Computed values

Q: What does derived from AMSET without the carriers' screening of phonons (r2SCAN's bands fitted to HSE06's, with spin-orbit coupling), and from the phonons' Boltzmann equation (r2SCAN) give for the lanthanum gold bismuth antimonide La₃Au₃BiSb₃ (space group #161) (temperature: 300)?
A: The ZT_max (p-type, T = 900 K, κ_ph scaled from 300 K) is 2.89.

Q: What does derived from AMSET without the carriers' screening of phonons (r2SCAN's bands fitted to HSE06's, with spin-orbit coupling), and from the phonons' Boltzmann equation (r2SCAN) give for La₃Cu₃Bi₄ intermetallic (space group #220) (temperature: 300)?
A: The ZT_max (p-type, T = 900 K, κ_ph scaled from 300 K) is 1.74.